Formula; Space group; Case; Functional; Result
Pt2In3; P-3m1; -; r2SCAN; "elastic constant C33 217.4 GPa; elastic constant C44 49.41 GPa; Poisson's ratio (Hill average) 0.339; longitudinal speed of sound in a polycrystal 3.950 km/s; transverse speed of sound in a polycrystal 1.952 km/s; elastic Debye temperature 239.8 K"
COSe; R3m, No. 160; -; r2SCAN+D3(BJ); "elastic constant C33 32.46 GPa; elastic constant C44 2.75 GPa; Poisson's ratio (Hill average) 0.244"
Nb₇Ti; I4/mmm, No. 139; -; r2SCAN; "elastic constant C33 225.0 GPa; elastic constant C44 9.78 GPa; Poisson's ratio (Hill average) 0.438; longitudinal speed of sound in a polycrystal 4.883 km/s; transverse speed of sound in a polycrystal 1.623 km/s; elastic Debye temperature 210.1 K"
Ca₂Ni₄AgAs₃; P4̄m2, No. 115; -; PBEsol; "elastic constant C33 161.4 GPa; elastic constant C44 40.00 GPa; Poisson's ratio (Hill average) 0.357; longitudinal speed of sound in a polycrystal 4.915 km/s; transverse speed of sound in a polycrystal 2.315 km/s; elastic Debye temperature 307.3 K"
TaTiN; P4/nmm, No. 129; -; PBEsol; "elastic constant C33 213.2 GPa; elastic constant C44 121.8 GPa; Poisson's ratio (Hill average) 0.330; longitudinal speed of sound in a polycrystal 5.423 km/s; transverse speed of sound in a polycrystal 2.731 km/s; elastic Debye temperature 394.6 K"
Ta₂RuGe₂; P4/mbm, No. 127; on the lattice of Hf2RuGe2; PBEsol; "elastic constant C33 206.7 GPa; elastic constant C44 79.59 GPa; Poisson's ratio (Hill average) 0.279; longitudinal speed of sound in a polycrystal 4.618 km/s; transverse speed of sound in a polycrystal 2.556 km/s; elastic Debye temperature 331.5 K"
LaHgGa; P6₃/mmc, No. 194; -; PBEsol; "elastic constant C33 62.74 GPa; elastic constant C44 40.10 GPa; Poisson's ratio (Hill average) 0.274; longitudinal speed of sound in a polycrystal 3.491 km/s; transverse speed of sound in a polycrystal 1.948 km/s; elastic Debye temperature 222.6 K"
Mo₃Ru₂Ni; P6̄m2, No. 187; -; HSE06; "elastic constant C33 521.4 GPa; elastic constant C44 107.9 GPa; Poisson's ratio (Hill average) 0.329; longitudinal speed of sound in a polycrystal 6.328 km/s; transverse speed of sound in a polycrystal 3.192 km/s; elastic Debye temperature 443.4 K"
Ca₃AsBrCl₂; P4/mmm, No. 123; on the lattice of Ca3PBrCl2; BEEF-vdW; "elastic constant C33 100.1 GPa; elastic constant C44 19.91 GPa; Poisson's ratio (Hill average) 0.235; longitudinal speed of sound in a polycrystal 5.079 km/s; transverse speed of sound in a polycrystal 2.988 km/s; elastic Debye temperature 324.4 K"
dialuminum triselenide; I4₁md, No. 109; -; HSE06; "elastic constant C33 45.93 GPa; elastic constant C44 19.28 GPa; Poisson's ratio (Hill average) 0.240; longitudinal speed of sound in a polycrystal 3.823 km/s; transverse speed of sound in a polycrystal 2.234 km/s; elastic Debye temperature 243.3 K"
EuAuZn₂Ge; I4mm, No. 107; -; r2SCAN; "elastic constant C33 128.9 GPa; elastic constant C44 38.04 GPa; largest spin moment on one atom 6.823 μB; Poisson's ratio (Hill average) 0.302; longitudinal speed of sound in a polycrystal 3.719 km/s; transverse speed of sound in a polycrystal 1.982 km/s"
Y2Se3; P-3m1; -; sX-LDA; "elastic constant C33 75.89 GPa; elastic constant C44 40.77 GPa; Poisson's ratio (Hill average) 0.396; longitudinal speed of sound in a polycrystal 4.010 km/s; transverse speed of sound in a polycrystal 1.666 km/s; elastic Debye temperature 190.6 K"
Cu3Se2; R32; -; HSEsol; "elastic constant C33 105.7 GPa; elastic constant C44 24.56 GPa; Poisson's ratio (Hill average) 0.354; longitudinal speed of sound in a polycrystal 4.032 km/s; transverse speed of sound in a polycrystal 1.917 km/s; elastic Debye temperature 252.8 K"
Ru₂CuNiAl₄; P4mm, No. 99; -; HSE06; "elastic constant C33 311.4 GPa; elastic constant C44 97.35 GPa; Poisson's ratio (Hill average) 0.257; longitudinal speed of sound in a polycrystal 6.653 km/s; transverse speed of sound in a polycrystal 3.804 km/s; elastic Debye temperature 536.8 K"
Ag₅Pt₂; I4/mmm, No. 139; -; r2SCAN; "elastic constant C33 160.1 GPa; elastic constant C44 51.54 GPa; Poisson's ratio (Hill average) 0.365; longitudinal speed of sound in a polycrystal 3.766 km/s; transverse speed of sound in a polycrystal 1.735 km/s; elastic Debye temperature 228.3 K"
germanium(II) bromide; P3̄m1, No. 164; -; BEEF-vdW; "elastic constant C33 16.50 GPa; elastic constant C44 3.54 GPa; Poisson's ratio (Hill average) 0.285"